| compound | symmetry | case | method | remark | result |
|---|---|---|---|---|---|
| Ge | - | vacancy, at the measured lattice, charge -2, spin 1, about C3v symmetry, nucleus: Ge with 4 Ge at 2.45 to 2.51 Å, 2.51 Å from the atom with the most spin, mean of 6 alike | PBEsol on HSE06 geometries | the ground state is unsure; probably depends on the cell's size; sensitive to the k-mesh | ∫(ρ↑ − ρ↓) dV over the atom's Voronoi cell 0.048 electrons |
| AlEt3 adsorbed on bare rutile SnO2(110) | - | coverage 0.78 per nm², intact | r²SCAN+rVV10 | the gap nearly closes, so it's sensitive to the cell and method; at best metastable, as a reacted form is lower in r2SCAN+rVV10 | adsorbate net charge from Bader analysis 0.92 e; adsorption-induced vacuum level shift -1.76 eV; absolute value of the Hirshfeld magnetic moment on the adsorbate 0.96 μ_B |
| Mo(110), with half a layer of O in threefold hollows (2×1) | - | surface Mo atom (bonded to O and 10 Mo, and to Cl of the adsorbate; 1.1 Å below the adsorbate-free surface's top heavy atom) beside intact adsorbed SiMe3Cl, coverage 0.89 per nm² | r²SCAN ΔSCF on r²SCAN+rVV10 geometries | its lab check passed, but had no case like this; at best metastable, as a reacted form is lower | Mo 3d5/2 binding energy (referenced to the Fermi level, calibrated to one measured line) 228.12 eV; Mo 3d5/2 core-level shift with respect to the substrate line 0.22 eV; Mo 3d5/2 CLS in the initial-state approximation, relative to the substrate peak 0.37 eV; final-state contribution to the Mo 3d5/2 core-level shift relative to the substrate peak -0.15 eV |
| Br-terminated Si(100)-(2×1), one Br per dimer atom | - | etch step (*Si)SiBr3 + *Si-Br → *Si-*Si + SiBr4(g), where the two that stay were already bonded before the step (SiBr4 leaving, with a neighbour's Br; once the site has reacted with 2 HBr), surface area of 1.18 nm² per cell | RPBE//r²SCAN+rVV10 | r2SCAN+rVV10 missed its lab check on desorption; includes the strain of a crowded layer | ΔE_rxn including desorption of the products -1.89 eV; product desorption energy -0.44 eV |
| cyclo[C(CF3)CHC(CF3)OSiO]* on Rh(211) | - | - | r²SCAN+rVV10//rev-vdW-DF2 | the same calculation in rev-vdW-DF2 missed its lab check; the slab's lower magnetic state isn't used | formation energy relative to HF(g), CH4(g), H2O(g), SiH4(g) and H2(g) 5.25 eV |
| Ru(0001) (clean surface) | - | reaction Ru(tmm)(CO)3 → Ru(tmm)(CO)2* + CO* (Ru(tmm)(CO)3 = tricarbonyl(trimethylenemethane)ruthenium) at a full inhibitor layer of 1-hexyne (bound by BuCCH → C6H9* + ½ H2; 6.3 per nm²), less one molecule per cell,, 1.57 nm² surface unit cell, gas-phase pressure of 10 Pa | transition-state theory on optB88-vdW//r²SCAN+rVV10 | not checked against measurements; from a constrained structure, not a true saddle; other bonds change too; the top may be a constrained point on the way into the layer; with estimated vibrations | log k (base 10, k in s⁻¹) for the surface reaction from the adsorbed state at 250 °C -24.7 |
| Pca2₁ HfO2 | - | biaxial strain +2% in the (101) film plane, domain-wall-free polarization switching through the t-phase | HSE06 on r²SCAN+rVV10 geometries | not checked against measurements | switching barrier Eb 64.3 meV per formula unit |
| am-InGaZnO4 | - | O atom (neighbours Ga at 1.86 Å (which has 4 O), Zn at 1.98 Å (4 O), Zn at 2.01 Å (3 O); 3.25 Å from the defect) at an O vacancy (charge +1; the missing O was bonded to 2 Ga and 2 Zn; nearest metals Ga at 1.6 Å, Zn at 1.9 Å, Zn at 2.4 Å, Ga at 2.4 Å and Zn at 3.5 Å) | HSE06 on r²SCAN geometries | not checked against measurements; a learned potential made the glass; this form is never the stable one in HSE06 | A_iso(¹⁷O) -42.7 MHz; smallest-magnitude principal value of the ¹⁷O hyperfine tensor -33.6 MHz; ¹⁷O hyperfine coupling Ayy (intermediate-magnitude principal value) -33.7 MHz; principal value of A(¹⁷O) with the largest magnitude -60.7 MHz |
| gas-phase oxidative addition Rh(MeCp) + SiH2Cl2 → RhH(SiHCl2)(MeCp) | - | - | ωB97X-D3(BJ) | - | r(Si···H) in the product (cleaved bond) 2.24 angstrom; Si–H Mayer bond order in the product (broken bond) 0.18; newly formed Rh–Si bond distance in the product 2.19 angstrom; Mayer bond order (MBO) of the newly formed Rh–Si bond in the product 0.96; newly formed Rh–H bond distance in the product 1.57 angstrom; Mayer bond order (MBO) of the newly formed Rh–H bond in the product 0.74 |
| Zr(N(CH3)2)4 adsorbed on Si-terminated ZrSi2(021) (axes c < a < b) | - | - | r²SCAN+rVV10//rev-vdW-DF2 | the same calculation in rev-vdW-DF2 missed its lab check on binding energies | adsorption Gibbs free energy ΔG_ads(T, p) at T = 200 °C and p = 10 Pa, harmonic approximation -0.59 eV; adsorption Gibbs free energy ΔG_ads(T, p) at T = 300 °C and p = 10 Pa, harmonic approximation -0.20 eV; adsorption Gibbs free energy ΔG_ads(T, p) at T = 400 °C and p = 10 Pa, harmonic approximation 0.19 eV |
| OH-terminated amorphous SiO2 (4.1 OH nm⁻²) | - | reaction O-H* + Mo(PhEt)2 → O-Mo(PhEt)(PhEt·H)* (Mo(PhEt)2 = bis(ethylbenzene)molybdenum) at a full inhibitor layer of (dimethylamino)trimethylsilane (bound by SiMe3(NMe2) + H* → SiC3H9* + C2H7N; 2.8 per nm²), less one molecule per cell,, 1.45 nm² surface unit cell, gas-phase pressure of 10 Pa | transition-state theory on r²SCAN+rVV10 | not checked against measurements; a spectator ligand has slipped on or left its metal; from a constrained structure, not a true saddle; one patch of a glass that a learned potential made; the slab has a lower form; with estimated vibrations | Arrhenius activation energy of the surface reaction starting from the adsorbed state at 250 °C 2.50 eV; log10 of the first-order pre-exponential factor for reaction of the adsorbed species in s⁻¹ at 250 °C 12.7; log k (base 10, k in s⁻¹) for the surface reaction from the adsorbed state at 250 °C -11.3; base-10 logarithm of the reverse rate coefficient in s⁻¹ at 250 °C -2.5; log10 of the reactive uptake coefficient at 250 °C -22.5 |
| single Mn atom on free-standing monolayer 1H-MoSe2 with a V_MoSe6 vacancy complex (one Mo and its six Se neighbours missing) | - | - | r²SCAN+rVV10 | not checked against measurements; the empty opening is metastable; leaving the opening costs more; a lower state that displaces an atom of the sheet isn't counted | penetration barrier through the sheet from the most stable site 0.45 eV |
| cubic W | #229 | freestanding 1.27-nm-diameter nanowire oriented along the [100] direction, 25 atoms in one repeat length | PBEsol on rescaled r²SCAN geometries | not checked against measurements | energy ΔE above the bulk crystalline phase (T = 0 K) 1.203 eV atom⁻¹; effective surface energy γ_eff at 0 K (excess energy per nominal area) 3.86 J/m² |
| a 4-atom Mo cluster on fluorinated α-Al2O3(0001), with 15.3 bridging F per nm² | - | unreacted with the surface | HSE06+D3(BJ)//r²SCAN+rVV10 | the same calculation in r2SCAN+rVV10 missed its lab check; the flat form isn't level | energy of the heaped or upright form less the flat-lying form 0.20 eV |
| neutral Br atom interacting with a neutral Sr atom in vacuum | - | lowest electronic state found, interaction energy divided by the bare nuclear Coulomb repulsion | scalar-relativistic r²SCAN | not checked against measurements | screening function at an interatomic distance of 1.3 Å 0.00398; screening function at an interatomic distance of 1.4 Å 0.00299; screening function at an interatomic distance of 1.5 Å 0.00221; screening function at an interatomic distance of 1.6 Å 0.00157; screening function at an interatomic distance of 1.8 Å 0.000664; screening function at an interatomic distance of 2 Å 9.87e-05 |
| gaseous RhCl2 | - | - | PBE0-D3(BJ) | - | R(Rh-Cl), central atom-ligand 2.196 angstrom; intrinsic atomic orbital charge on the central Rh 0.83 e; atoms-in-molecules (AIM) charge of the central Rh atom 0.91 e |
| N on O's site in amorphous In-Ga oxide (In:Ga = 1:5) | - | at an O site originally bonded to Ga at 1.85 Å, Ga at 1.90 Å, Ga at 1.91 Å, Fermi level at the conduction band minimum, against ½N2 and ½O2 | DD-PBE0 | a learned potential made the glass; not checked against measurements, and a related check on crystals missed; one site in one model | energy required to form the defect in charge state +1 6.32 eV; energy required to form the defect in charge state -1 2.03 eV |
| ligand-exchange pathway from WF6 + Zn(C2H5)2 to W(C2H5)F5 + Zn(C2H5)F in the gas phase | - | - | transition-state theory with Eckart tunneling on ωB97M-V//ωB97X-D3(BJ) | not checked against measurements | log10(k∞/k_coll) at 100 °C -13.9; log10(k∞/k_coll) at 200 °C -12.2; log10(k∞/k_coll) at 300 °C -11.0; log10(k∞/k_coll) at 400 °C -10.2 |
| SiH3Cl/H/Si0.5Ge0.5(100)-(2×1) with 1 ML H, i.e. one H per surface dimer atom | - | adsorbed without dissociation, 0.82/nm² | r²SCAN+rVV10 | one random arrangement of the alloy | slab deformation energy 0.00 eV; adsorbate strain energy (distortion/interaction analysis) 0.00 eV; adsorbate-slab interaction energy, excluding deformation energies -0.27 eV; E_ads,nl (nonlocal dispersion part of the adsorption energy) -0.18 eV; change in vibrational zero-point energy (ZPE) due to adsorption 0.02 eV; highest harmonic ν̃ of the adsorbate 2255 cm⁻¹ |
| 4H-SiC | - | As substituting for Si paired with a C vacancy, at h-C and h-Si lattice sites, total magnetization 0 μB for q = +1 and 1 μB for q = 0 | r2SCAN | the carrier changes its orbital on the way; such barriers missed their lab check, and real ones can be far lower | Marcus activation energy for electron capture by the defect in charge state +1 0.09 eV; classical h⁺ capture barrier (CCD curve crossing, q_initial = 0) 1.22 eV; nonradiative hole capture barrier in the Marcus approximation, charge state 0 before capture 0.56 eV |
| gaseous AsFCl2⁺ | - | doublet, cation of: dichlorofluoroarsine | ωB97X-D3(BJ) | - | As–F interatomic distance 1.677 angstrom; As(center)–Cl(ligand) distance 2.063 angstrom; θ(Cl–As–Cl) 112 deg; ∠Cl–As–F 106 deg |
| amorphous MgAl2O4 | - | reaction Al-O + H2O → Al-OH + H-O of one molecule with one Al-O bond, at one 1.83 Å bond picked for a low transition state, with the attacked Al bonded to 4 O, and the leaving O to 3 Al at angles of 112° and 131° to the bond | r²SCAN+rVV10 | barely checked against measurements; a learned potential made the glass; other bonds change too; probably about 0.2 eV too low, to judge by coupled cluster on molecules; the search is unsure in glasses with a metal; includes a lasting rearrangement of the glass | transition-state energy relative to the gas-phase molecule and pristine glass -0.11 eV |
| am-In2O3 | - | O atom (bonded to 4 In; 2.96 Å from the defect) at interstitial H (charge -1; as H on metal; nearest metals In at 1.8 Å, In at 1.9 Å, In at 3.2 Å, In at 3.3 Å and In at 3.4 Å) | r2SCAN | not checked against measurements; a learned potential made the glass; usually not the lowest form at this charge; includes a lasting rearrangement of the glass; without the cell's charged background, about 0.2 eV higher per unit of positive charge; with the core hole its sign may differ | initial-state contribution to the O 1s binding energy shift from the average over O atoms in the defect-free film 0.37 eV; initial-state O 1s core-level binding energy shift relative to the same atom in the defect-free structure 0.16 eV |
| adsorbed CH3CH(CH2)CH3 on Al-terminated Al3Ta(110) | - | - | rev-vdW-DF2 | this method missed its lab check | formation energy w.r.t. CH4(g) + H2(g) 2.07 eV |